## gas-phase reaction MoI4 → MoI3 + I
r2SCAN-D4//PBE0-D3(BJ) results
remark: not checked against measurements
ΔH_rxn at 298 K: 237.3 kJ/mol

## reaction of NbBr₅ with N₂H₄ to form Nb(NH₂NH)Br₄ and HBr in the gas phase
PBE0-D3(BJ)//ωB97X-D3(BJ) results
remark: the same calculation in ωB97M-V missed its lab check on transition metals' reaction enthalpies
heat of reaction ΔH at 298 K: -38.6 kJ/mol

## gas-phase reaction AlH2(EtCp) → AlH(EtCp) + H
optB88-vdW//PBE0-D3(BJ) results
remark: not checked against measurements
ΔH_rxn at 298 K: 326.5 kJ/mol

## vapor-phase SiCl₂ insertion into a bond of MoO₂Br₂ producing MoO₂(SiBrCl₂)Br
ωB97M-V//ωB97X-D3(BJ) results
remark: this method missed its lab check on transition metals' reaction enthalpies; a species has a lower, rearranged form
heat of reaction ΔH at 298 K: -103.9 kJ/mol
Gibbs free energy of the products relative to the reactants at 100 °C and 1 bar: -43.0 kJ/mol
Gibbs free energy of the products relative to the reactants at 200 °C and 1 bar: -25.4 kJ/mol
Gibbs free energy of the products relative to the reactants at 300 °C and 1 bar: -7.8 kJ/mol
Gibbs free energy of the products relative to the reactants at 400 °C and 1 bar: 9.8 kJ/mol

## gas-phase oxidative addition CoCp(CO) + CH3OH → CoH(CH3O)Cp(CO)
PBE0-D3(BJ)//ωB97X-D3(BJ) results
remark: the same calculation in ωB97M-V missed its lab check on transition metals' reaction enthalpies
heat of reaction ΔH at 298 K: 58.6 kJ/mol

## gas-phase ligand exchange Ru(Me-amd)2(CO)2 + SiH2Cl2 → Ru(Me-amd)Cl(CO)2 + SiH2ClN(C(CH3)(NCH3))(CH3), Me-amd: N,N'-dimethylacetamidinate
r2SCAN-D4//ωB97X-D3(BJ) (ωB97X-V for some structures) results
remark: not checked against measurements
heat of reaction ΔH at 298 K: 41.3 kJ/mol

## gas-phase reaction Y(MeCp)3 + H2O → Y(MeCp)2(OH) + MeCpH
ωB97M-V//PBE0-D3(BJ) results
remark: not checked against measurements
heat of reaction at 298 K (ΔH, negative if exothermic): 17.6 kJ/mol
Gibbs free energy of reaction at 298 K and 1 bar: -4 kJ/mol
Gibbs free energy of reaction at 500 K and 1 bar: -18 kJ/mol
Gibbs free energy of reaction at 700 K and 1 bar: -33 kJ/mol

## the gas-phase reaction HfCpCl3 + Si(OH)(CH3)(OSiH3)2 → Hf(OSi(CH3)(OSiH3)2)Cl3 + CpH, second reactant: a molecular model of a silanol beside a methyl; surface modeled: a low-k organosilicate
PW6B95-D3(BJ)//ωB97X-D3(BJ) results
remark: not checked against measurements
heat of reaction ΔH at 298 K: 2.6 kJ/mol

## gas-phase reaction BH2I → BH + HI
r2SCAN-D4//PBE0-D3(BJ) results
remark: not checked against measurements; the program warned about an electronic state
heat of reaction at 298 K (ΔH, negative if exothermic): 436.8 kJ/mol

## gas-phase reaction Ru(allyl)2(CO)2 + H2 → Ru(allyl)H(CO)2 + propene
PBE0-D3(BJ) results
remark: not checked against measurements
heat of reaction at 298 K (ΔH, negative if exothermic): 24.7 kJ/mol
reaction entropy ΔS_r (298 K, 1 bar): 80 J/(mol K)

## gas-phase reaction SiMe3Cl + H2O → SiMe2Cl(OH) + CH4
ωB97M(2)//PBE0-D3(BJ) results
heat of reaction at 298 K (ΔH, negative if exothermic): -104.2 kJ/mol

## gas-phase oxidative addition Ru(PhEt) + SiH2Cl2 → Ru(SiH2Cl)(PhEt)Cl, PhEt: ethylbenzene
PBE0-D3(BJ)//ωB97X-D3(BJ) (ωB97X-V for some structures) results
remark: the same calculation in ωB97M-V missed its lab check on transition metals' reaction enthalpies
heat of reaction ΔH at 298 K: -209.3 kJ/mol

## gas-phase reaction W(NMe2)6 + H2O → W(NMe2)5(OH) + HNMe2
r2SCAN-D4//PBE0-D3(BJ) results
remark: not checked against measurements
heat of reaction at 298 K (ΔH, negative if exothermic): -24.7 kJ/mol

## the gas-phase reaction Al(iPr-amd)(CH3)2 → Al(CH3)3 + CH3CH(CH3)NCNCH(CH3)CH3, iPr-amd: N,N'-diisopropylacetamidinate
PBE0-D3(BJ) results
remark: not checked against measurements
ΔH_rxn at 298 K: 273.1 kJ/mol
reaction entropy ΔS at T = 298 K and p = 1 bar: 209 J/(mol K)

## gas-phase reaction Al(C2H5)2F → Al(C2H5)(CH2)F + CH3
CCSD(T)//PBE0-D3(BJ) results
remark: not checked against measurements
ΔH_rxn at 298 K: 337.9 kJ/mol

## gas-phase reaction B(NEt2)3 + H2O → B(NEt2)2(OH) + HNEt2
ωB97M-V//PBE0-D3(BJ) results
remark: not checked against measurements
heat of reaction at 298 K (ΔH, negative if exothermic): -30.4 kJ/mol
Gibbs free energy of reaction at 298 K and 1 bar: -46 kJ/mol
Gibbs free energy of reaction at 500 K and 1 bar: -59 kJ/mol
Gibbs free energy of reaction at 700 K and 1 bar: -72 kJ/mol

## gas-phase protolysis Co(tmeda)Cl2 + CH3OH → Co(tmeda)(CH3O)Cl + HCl, tmeda: tetramethylethylenediamine
PBE0-D3(BJ)//ωB97X-D3(BJ) results
remark: the same calculation in ωB97M-V missed its lab check on transition metals' reaction enthalpies
heat of reaction ΔH at 298 K: 97.2 kJ/mol

## gas-phase reaction MoOBr4 → MoBr4 + O
r2SCAN+rVV10//PBE0-D3(BJ) results
remark: not checked against measurements
ΔH_rxn at 298 K: 481.4 kJ/mol

## gas-phase reaction TeH(vinyl) → Te + C2H4
ωB97M(2)//PBE0-D3(BJ) results
remark: not checked against measurements; spin-orbit coupling is treated only roughly
heat of reaction at 298 K (ΔH, negative if exothermic): 73.1 kJ/mol

## abstraction GeCl₄(g) + SiCl₃(g) → GeCl₃(g) + SiCl₄(g)
r2SCAN-D4//ωB97X-D3(BJ) results
heat of reaction ΔH at 298 K: -71.8 kJ/mol

## the gas-phase reaction WF6 + cyclo[NHSiH2NHSiH2] → W(NHSiH2NHSiH2F)F5, second reactant: a molecular model of a silazane ring of two Si; surface modeled: silicon nitride
r2SCAN-D4//ωB97X-D3(BJ) results
remark: not checked against measurements; a structure keeps a stray imaginary mode
heat of reaction ΔH at 298 K: -132.6 kJ/mol

## gas-phase reaction Ge(OiPr)4 + H2O → Ge(OH)(OiPr)3 + iPrOH
ωB97M-V//PBE0-D3(BJ) results
remark: not checked against measurements
heat of reaction at 298 K (ΔH, negative if exothermic): 8.5 kJ/mol
Gibbs free energy of reaction at 298 K and 1 bar: -7 kJ/mol
Gibbs free energy of reaction at 500 K and 1 bar: -19 kJ/mol
Gibbs free energy of reaction at 700 K and 1 bar: -32 kJ/mol

## gas-phase reaction Al(CH3CH(CH2)CH3)2(dmap) → Al(CH3CH(CH2)CH3)(dmap) + CH3CH(CH2)CH3, dmap: 1-dimethylamino-2-propoxide
rev-vdW-DF2//PBE0-D3(BJ) results
remark: not checked against measurements
ΔH_rxn at 298 K: 321.2 kJ/mol

## gas-phase reaction ZrCl3(NHiPr) → ZrHCl3 + HN=CMe2
PBE0-D3(BJ) results
remark: not checked against measurements
heat of reaction at 298 K (ΔH, negative if exothermic): 222.8 kJ/mol
reaction entropy ΔS_r (298 K, 1 bar): 174 J/(mol K)